Simulation summary

gas-phase reaction RuH2Cl2⁻ → RuHCl2 + H⁻ | ωB97M-V//ωB97X-D3(BJ) (remark: not checked against measurements) | reaction energy for dissociation at 0 K: 4.43 eV
SbHCl⁺ + Cl dissociation channel of the isolated, rearranged SbHCl2⁺ ion | ωB97M-V//ωB97X-D3(BJ) (remark: not checked against measurements) | reaction energy for dissociation at 0 K: 2.67 eV
gas-phase reaction InHBr2⁻ → InBr2 + H⁻ | ωB97M-V//ωB97X-D3(BJ) (remark: not checked against measurements) | reaction energy for dissociation at 0 K: 3.82 eV
the gas-phase dissociation CH2FCHF2⁻ (in loosely held pieces) → CHF2⁻ + CH2F, parent molecule: 1,1,2-trifluoroethane | ωB97M-V//ωB97X-D3(BJ) (remark: not checked against measurements; the ion is at best metastable) | reaction energy for dissociation at 0 K: 2.78 eV
removal of one neutral oxygen atom from gaseous TeOF3⁻ to leave TeF3⁻ | ωB97M-V//ωB97X-D3(BJ) (remark: not checked against measurements) | reaction energy for dissociation at 0 K: 4.55 eV
the gas-phase dissociation POI⁻ → PI⁻ + O | ωB97M-V//ωB97X-D3(BJ) (remark: not checked against measurements) | reaction energy for dissociation at 0 K: 6.60 eV
gas-phase dissociation BMe2(O2CH)⁺ → BMe2 + O2CH⁺ (rearranged) | ωB97M-V//ωB97X-D3(BJ) (remark: not checked against measurements) | reaction energy for dissociation at 0 K: 3.41 eV
gas-phase dissociation Ti(C5Me5)(OMe)2⁻ → Ti(OMe)2 + C5Me5⁻ | ωB97M-V//ωB97X-D3(BJ) (remark: not checked against measurements; a ground state's spin is unsure; more diffuse functions might bind the anion more; the ion is at best metastable) | reaction energy for dissociation at 0 K: 2.58 eV
the gas-phase dissociation InMe2(NEtMe)⁻ → InMe(NEtMe) + CH3⁻ | ωB97M-V//ωB97X-D3(BJ) (remark: not checked against measurements) | reaction energy for dissociation at 0 K: 3.02 eV
gas-phase dissociation GaCl(OiPr)⁻ → Ga(OiPr) + Cl⁻ | ωB97M-V//ωB97X-D3(BJ) (remark: not checked against measurements) | reaction energy for dissociation at 0 K: 1.29 eV
gas-phase dissociation Mo(EtCp)(CO)2(NO)⁻ → Mo(EtCp)(CO)2⁻ + NO | ωB97M-V//ωB97X-D3(BJ) (remark: not checked against measurements) | reaction energy for dissociation at 0 K: 2.46 eV
gas-phase dissociation ZnH(OMe)⁺ → Zn(OMe) + H⁺ | ωB97M-V//ωB97X-D3(BJ) (remark: not checked against measurements) | reaction energy for dissociation at 0 K: 7.63 eV
gas-phase dissociation HfMe4⁻ → HfMe3⁻ + CH3 | ωB97M-V//ωB97X-D3(BJ) (remark: not checked against measurements; the ion is at best metastable) | reaction energy for dissociation at 0 K: 2.85 eV
gas-phase dissociation BMeI2⁺ (rearranged) → BI2⁺ + CH3 | ωB97M-V//ωB97X-D3(BJ) (remark: not checked against measurements) | reaction energy for dissociation at 0 K: 2.13 eV
gas-phase reaction NiH2⁻ → NiH + H⁻ | ωB97M-V//ωB97X-D3(BJ) (remark: not checked against measurements) | reaction energy for dissociation at 0 K: 3.00 eV
gas-phase fragmentation of POI⁺ to O⁺ and neutral PI | ωB97M-V//ωB97X-D3(BJ) (remark: not checked against measurements; unsure, as CCSD(T) disagrees) | reaction energy for dissociation at 0 K: 10.60 eV
gas-phase reaction CFBr⁻ → CBr + F⁻ | ωB97M-V//ωB97X-D3(BJ) (remark: not checked against measurements) | reaction energy for dissociation at 0 K: 3.00 eV
gas-phase fragmentation of LaFCl2⁺ to Cl⁺ and neutral LaFCl | ωB97M-V//ωB97X-D3(BJ) (remark: not checked against measurements) | reaction energy for dissociation at 0 K: 8.42 eV
the gas-phase dissociation ZrCl2(NMe2)2⁺ → ZrCl(NMe2)2⁺ + Cl | ωB97M-V//ωB97X-D3(BJ) (remark: not checked against measurements) | reaction energy for dissociation at 0 K: 3.32 eV
gas-phase dissociation Cu(acac)(NCMe)⁻ → Cu(NCMe) + acac⁻, NCMe: acetonitrile, acac: acetylacetonato | ωB97M-V//ωB97X-D3(BJ) (remark: not checked against measurements; the ion is at best metastable; a dipole-bound anion wouldn't show in this basis) | reaction energy for dissociation at 0 K: 1.37 eV
CO⁺ formation by elimination of neutral FeCl2(CO)2 from gas-phase FeCl2(CO)3⁺ | ωB97M-V//ωB97X-D3(BJ) (remark: not checked against measurements; a ground state's spin is unsure) | reaction energy for dissociation at 0 K: 5.51 eV
gas-phase reaction ZrOCl⁻ → ZrCl + O⁻ | ωB97M-V//ωB97X-D3(BJ) (remark: not checked against measurements; unsure, as CCSD(T) disagrees; spin-contaminated; a ground state's spin is unsure) | reaction energy for dissociation at 0 K: 7.86 eV
gas-phase fragmentation of GeClI2⁺ to I⁺ and neutral GeClI | ωB97M-V//ωB97X-D3(BJ) (remark: not checked against measurements) | reaction energy for dissociation at 0 K: 3.26 eV
gas-phase dissociation GaMe2(CH2tBu)⁺ → GaMe(CH2tBu) + CH3⁺ | ωB97M-V//ωB97X-D3(BJ) (remark: not checked against measurements) | reaction energy for dissociation at 0 K: 4.93 eV
gas-phase dissociation Pt(O2CH)⁻ (rearranged) → Pt⁻ + O2CH | ωB97M-V//ωB97X-D3(BJ) (remark: not checked against measurements) | reaction energy for dissociation at 0 K: 3.46 eV
removal of one neutral hydrogen atom from gaseous Rh(O)H2⁻ to leave Rh(O)H⁻ | ωB97M-V//ωB97X-D3(BJ) (remark: not checked against measurements; a ground state's spin is unsure) | reaction energy for dissociation at 0 K: 2.79 eV
gas-phase fragmentation of SiH2FI⁺ to F⁺ and neutral SiH2I | ωB97M-V//ωB97X-D3(BJ) (remark: not checked against measurements) | reaction energy for dissociation at 0 K: 14.18 eV
cleavage of an isolated Cu(OH)⁻ ion into Cu⁻ and neutral OH | ωB97M-V//ωB97X-D3(BJ) (remark: not checked against measurements) | reaction energy for dissociation at 0 K: 2.95 eV
dissociation of gas-phase Ca(O2CH)⁻ into Ca and O2CH⁻ | ωB97M-V//ωB97X-D3(BJ) (remark: not checked against measurements) | reaction energy for dissociation at 0 K: 1.94 eV
removal of one neutral fluorine atom from gaseous MoH2F2⁻ to leave MoH2F⁻ | ωB97M-V//ωB97X-D3(BJ) (remark: not checked against measurements; a ground state's spin is unsure) | reaction energy for dissociation at 0 K: 5.36 eV
formation of the BCl2⁻ product ion from gas-phase B(GeH3)Cl2⁻ by GeH3 loss | ωB97M-V//ωB97X-D3(BJ) (remark: not checked against measurements) | reaction energy for dissociation at 0 K: 2.76 eV
removal of one neutral chlorine atom from gaseous ReOCl3⁻ to leave ReOCl2⁻ | ωB97M-V//ωB97X-D3(BJ) (remark: not checked against measurements) | reaction energy for dissociation at 0 K: 3.85 eV